Calculated properties

harmonic transition-state theory on rev-vdW-DF2 predicts that the I-elimination step SiI2OCH(CH2N(CH3)2)(CH3)(ad) → SiIOCH(CH2N(CH3)2)(CH3)(ad) + I(ad) on the Ni termination of δ-Ni2Si(100) (axis convention b < a < c) (remark: this method missed its lab check on barriers) has a log10(k_f/s⁻¹) at 200 °C of 10.9, a log10(k_f/s⁻¹) at 300 °C of 11.1, a log10(k_f/s⁻¹) at 400 °C of 11.3 and a common logarithm of the rate constant of the back reaction in s⁻¹ per site, at 300 °C and unit coverages of 6.9.
harmonic transition-state theory on r²SCAN+rVV10//rev-vdW-DF2 predicts that the bond-breaking step that turns adsorbed H2O into adsorbed OH plus hydrogen adatom on Al/Ni-terminated NiAl(110) (remark: the same calculation in rev-vdW-DF2 missed its lab check on barriers) has a log10(k_f/s⁻¹) at 200 °C of 7.6, a log10(k_f/s⁻¹) at 300 °C of 8.4, a log10(k_f/s⁻¹) at 400 °C of 9.0, a common logarithm of the rate constant of the back reaction in s⁻¹ per site, at 300 °C and unit coverages of 2.6 and a log10 of the reactive sticking coefficient at 300 °C of -1.5.
harmonic transition-state theory on RPBE//rev-vdW-DF2 gives PF3(a) → PF2(a) + F(a) on the Mo(110) facet a log10(k_f/s⁻¹) at 200 °C of 9.6, a log10(k_f/s⁻¹) at 300 °C of 10.2, a log10(k_f/s⁻¹) at 400 °C of 10.6, a common logarithm of the rate constant of the back reaction in s⁻¹ per site, at 300 °C and unit coverages of 1.6 and a log10 of the reactive sticking coefficient at 300 °C of 0.0.
harmonic transition-state theory on r²SCAN+rVV10//rev-vdW-DF2 gives Al–Me-amd bond scission in Al(Me-amd)Cl2* to AlCl2* + Me-amd* on the Al/Ir-terminated IrAl(110) slab (Me-amd: N,N'-dimethylacetamidinate) (remark: the same calculation in rev-vdW-DF2 missed its lab check on barriers) a log10(k_f/s⁻¹) at 200 °C of 11.3, a log10(k_f/s⁻¹) at 300 °C of 11.7, a log10(k_f/s⁻¹) at 400 °C of 11.9 and a log10 of the reactive sticking coefficient at 300 °C of 0.0.
harmonic transition-state theory on RPBE//rev-vdW-DF2 predicts that CH3CCH* → CH3CC* + H* on the Al-terminated Al3Ti(110) surface has a log10(k_f/s⁻¹) at 200 °C of 7.3, a log10(k_f/s⁻¹) at 300 °C of 8.5, a log10(k_f/s⁻¹) at 400 °C of 9.3, a common logarithm of the rate constant of the back reaction in s⁻¹ per site, at 300 °C and unit coverages of 12.8 and a log10 of the reactive sticking coefficient at 300 °C of -0.3.
harmonic transition-state theory on rev-vdW-DF2 predicts that the reaction MoCl5* + H* → MoCl4* + HCl* on Si-terminated tetragonal MoSi2(112) (remark: this method missed its lab check on barriers; only an estimate, as no saddle converged) has a log10(k_f/s⁻¹) at 200 °C, per site at unit coverages of -6.1, a log10(k_f/s⁻¹) at 300 °C, per site at unit coverages of -2.6, a log10(k_f/s⁻¹) at 400 °C, per site at unit coverages of -0.1 and a common logarithm of the rate constant of the back reaction in s⁻¹ per site, at 300 °C and unit coverages of 5.8.
harmonic transition-state theory on rev-vdW-DF2 gives the reaction cyclo[C(CH2CH3)CH2CH2CH2CH]* → cyclo[C(CH2CH3)CH2CH2CHCH]* + H* on Al-terminated RuAl(100) (remark: this method missed its lab check on barriers) a log10(k_f/s⁻¹) at 200 °C of 4.8, a log10(k_f/s⁻¹) at 300 °C of 6.2, a log10(k_f/s⁻¹) at 400 °C of 7.3, a common logarithm of the rate constant of the back reaction in s⁻¹ per site, at 300 °C and unit coverages of 6.1 and a log10 of the reactive sticking coefficient at 300 °C of -3.2.
harmonic transition-state theory on rev-vdW-DF2 gives conversion of the ring species cyclo[CH2CH2CH2CH2CH2CH2CHCH]* to cyclo[CH2CH2CH2CHCH2CH2CHCH]* with release of H* onto Cu(111) (remark: this method missed its lab check on barriers) a log10(k_f/s⁻¹) at 200 °C of -2.0, a log10(k_f/s⁻¹) at 300 °C of 0.6, a log10(k_f/s⁻¹) at 400 °C of 2.4, a common logarithm of the rate constant of the back reaction in s⁻¹ per site, at 300 °C and unit coverages of 9.2 and a log10 of the reactive sticking coefficient at 300 °C of -9.9.
harmonic transition-state theory on optB88-vdW//rev-vdW-DF2 gives the surface step cyclo[CH(SiI2)CHCHCHCH]* → cyclo[CH(SiI)CHCHCHCH]* + I* on the Si-terminated C54-TiSi2(111) surface (remark: the same calculation in rev-vdW-DF2 missed its lab check on barriers) a log10(k_f/s⁻¹) at 200 °C of 11.3, a log10(k_f/s⁻¹) at 300 °C of 11.5, a log10(k_f/s⁻¹) at 400 °C of 11.6 and a common logarithm of the rate constant of the back reaction in s⁻¹ per site, at 300 °C and unit coverages of 10.6.
harmonic transition-state theory on optB88-vdW//rev-vdW-DF2 gives IrCl(CO)3* + BH2* → Ir(CO)3* + BH2Cl* on Ir(111) (remark: the same calculation in rev-vdW-DF2 missed its lab check on barriers; only an estimate, as no saddle converged; further bonds break past the saddle) a log10(k_f/s⁻¹) at 200 °C, per site at unit coverages of 7.0, a log10(k_f/s⁻¹) at 300 °C, per site at unit coverages of 7.9, a log10(k_f/s⁻¹) at 400 °C, per site at unit coverages of 8.6 and a common logarithm of the rate constant of the back reaction in s⁻¹ per site, at 300 °C and unit coverages of 7.0.
harmonic transition-state theory on rev-vdW-DF2 gives decomposition of adsorbed CH3C(C)(CH2)NH2 to adsorbed CH3C(C)NH2 and adsorbed CH2 on the Co(0001) surface (remark: this method missed its lab check on barriers) a log10(k_f/s⁻¹) at 200 °C of 9.3, a log10(k_f/s⁻¹) at 300 °C of 9.9, a log10(k_f/s⁻¹) at 400 °C of 10.4 and a common logarithm of the rate constant of the back reaction in s⁻¹ per site, at 300 °C and unit coverages of 7.1.
harmonic transition-state theory on r²SCAN+rVV10//rev-vdW-DF2 predicts that the reaction CH3C(C)CH2* → CH3C(C)CH* + H* on Ru(10-11) (remark: the same calculation in rev-vdW-DF2 missed its lab check on barriers) has a log10(k_f/s⁻¹) at 200 °C of 11.1, a log10(k_f/s⁻¹) at 300 °C of 11.5, a log10(k_f/s⁻¹) at 400 °C of 11.8 and a common logarithm of the rate constant of the back reaction in s⁻¹ per site, at 300 °C and unit coverages of 5.4.
harmonic transition-state theory on RPBE//rev-vdW-DF2 predicts that the formation of Mo(NH2)I* and HI* from Mo(NH2)(HI)I* on the Mo/N-terminated (001) facet of β-phase Mo2N has a log10(k_f/s⁻¹) at 200 °C of 8.6, a log10(k_f/s⁻¹) at 300 °C of 9.4 and a log10(k_f/s⁻¹) at 400 °C of 9.9.
harmonic transition-state theory on rev-vdW-DF2 gives C2H5(a) → C2H4(a) + H(a) on the Rh(111) facet (remark: this method missed its lab check on barriers) a log10(k_f/s⁻¹) at 200 °C of 9.6, a log10(k_f/s⁻¹) at 300 °C of 10.1, a log10(k_f/s⁻¹) at 400 °C of 10.5 and a common logarithm of the rate constant of the back reaction in s⁻¹ per site, at 300 °C and unit coverages of 6.4.
harmonic transition-state theory on RPBE//rev-vdW-DF2 gives the reaction Co(acac)3* + H* → Co(acac)2* + Hacac* on Si-terminated CoSi2(111) (Hacac: acetylacetone (enol), acac: acetylacetonate) (remark: the path may rise further; only an estimate, as no saddle converged) a log10(k_f/s⁻¹) at 200 °C, per site at unit coverages of 10.3, a log10(k_f/s⁻¹) at 300 °C, per site at unit coverages of 11.1, a log10(k_f/s⁻¹) at 400 °C, per site at unit coverages of 11.5 and a common logarithm of the rate constant of the back reaction in s⁻¹ per site, at 300 °C and unit coverages of 12.7.
harmonic transition-state theory on RPBE//rev-vdW-DF2 predicts that the bond-breaking step that turns adsorbed CH3CNCH3 into adsorbed CH3CNCH2 plus hydrogen adatom on Ni/Si-terminated NiSi(111) (remark: the surface itself rearranges) has a log10(k_f/s⁻¹) at 200 °C of -2.4, a log10(k_f/s⁻¹) at 300 °C of 0.1, a log10(k_f/s⁻¹) at 400 °C of 1.8 and a common logarithm of the rate constant of the back reaction in s⁻¹ per site, at 300 °C and unit coverages of 3.6.
harmonic transition-state theory on optB88-vdW//rev-vdW-DF2 gives the reaction Al(hfac)(CH3)2* → Al(CH3)2* + hfac* on Al-terminated θ-CuAl2(001) (hfac: hexafluoroacetylacetonate) (remark: the same calculation in rev-vdW-DF2 missed its lab check on barriers) a log10(k_f/s⁻¹) at 200 °C of 4.3, a log10(k_f/s⁻¹) at 300 °C of 5.8, a log10(k_f/s⁻¹) at 400 °C of 6.9 and a log10 of the reactive sticking coefficient at 300 °C of 0.0.
harmonic transition-state theory on r²SCAN+rVV10//rev-vdW-DF2 gives the SiHF2* ⟶ SiHF* + F* dissociation on the mixed Ru/Si-terminated (110) facet of RuSi (CsCl type) (remark: the same calculation in rev-vdW-DF2 missed its lab check on barriers) a log10(k_f/s⁻¹) at 200 °C of -3.0, a log10(k_f/s⁻¹) at 300 °C of -0.2, a log10(k_f/s⁻¹) at 400 °C of 1.8 and a common logarithm of the rate constant of the back reaction in s⁻¹ per site, at 300 °C and unit coverages of 9.6.
harmonic transition-state theory on RPBE//rev-vdW-DF2 predicts that *SiCl2N(C(CH3)(NCH3))(CH3) dissociation to *Me-amd + *SiCl2 on the Si termination of IrSi(011) (unit cell with b < a < c) (Me-amd: N,N'-dimethylacetamidinate) has a log10(k_f/s⁻¹) at 200 °C of 1.5, a log10(k_f/s⁻¹) at 300 °C of 3.3, a log10(k_f/s⁻¹) at 400 °C of 4.5 and a common logarithm of the rate constant of the back reaction in s⁻¹ per site, at 300 °C and unit coverages of -1.4.
harmonic transition-state theory on optB88-vdW//rev-vdW-DF2 predicts that the bond-breaking step that turns adsorbed Al(CH3)2Cl2 into adsorbed Al(CH3)2Cl plus chlorine adatom on Al/Rh-terminated RhAl(110) (remark: the same calculation in rev-vdW-DF2 missed its lab check on barriers; no saddle was found on the path) has a log10(k_f/s⁻¹) at 200 °C of 8.4, a log10(k_f/s⁻¹) at 300 °C of 9.1, a log10(k_f/s⁻¹) at 400 °C of 9.5 and a common logarithm of the rate constant of the back reaction in s⁻¹ per site, at 300 °C and unit coverages of 7.6.
harmonic transition-state theory on r²SCAN+rVV10//rev-vdW-DF2 predicts that the elementary step Al(CH3CH(CH2)CH3)2I* → Al(CH3CH(CH2)CH3)I* + CH3CH(CH2)CH3* on the Al termination of γ-TiAl(110) (remark: the same calculation in rev-vdW-DF2 missed its lab check on barriers; the slab's lower magnetic state isn't used) has a log10(k_f/s⁻¹) at 200 °C of 12.2, a log10(k_f/s⁻¹) at 300 °C of 12.2, a log10(k_f/s⁻¹) at 400 °C of 12.3, a common logarithm of the rate constant of the back reaction in s⁻¹ per site, at 300 °C and unit coverages of 10.4 and a log10 of the reactive sticking coefficient at 300 °C of 0.0.
harmonic transition-state theory on RPBE//rev-vdW-DF2 gives the reaction SiClN(C(CH3)(NCH3))(CH3)* → Me-amd* + SiCl* on Co/Si-terminated CoSi(100) (Me-amd: N,N'-dimethylacetamidinate) a log10(k_f/s⁻¹) at 200 °C of 12.6, a log10(k_f/s⁻¹) at 300 °C of 12.6, a log10(k_f/s⁻¹) at 400 °C of 12.6 and a common logarithm of the rate constant of the back reaction in s⁻¹ per site, at 300 °C and unit coverages of 8.0.
harmonic transition-state theory on rev-vdW-DF2 gives dissociation of adsorbed Si2Cl6 into 2 adsorbed SiCl3 on the Si-terminated NbSi2(10-12) surface (remark: this method missed its lab check on barriers; the path may rise further; only an estimate, as no saddle converged) a log10(k_f/s⁻¹) at 200 °C of 8.9, a log10(k_f/s⁻¹) at 300 °C of 9.5, a log10(k_f/s⁻¹) at 400 °C of 9.8, a common logarithm of the rate constant of the back reaction in s⁻¹ per site, at 300 °C and unit coverages of -2.6 and a log10 of the reactive sticking coefficient at 300 °C of -3.4.